## rhombohedral GaSbP₆ (R3m, No. 160)
LDA results
density of states within about 0.2 eV of the Fermi level: 0.196 states/eV per atom